DFT results

GGA-PBEsol run on rutile TiO2 supercell (12 formula units) containing 2 oxygen vacancies and 4 Al substituting for Ti, single quasi-random supercell, zero stress (remark: not checked against measurements) finished: energy relative to 0.667 rutile TiO2 + 0.167 corundum Al2O3 = 278.4 meV per formula unit